Computed values

CdS(10-10) slab [#186], slab thickness = 10.9 Å by Stillinger-Weber (force field) -> surface energy γ 0.80 J/m2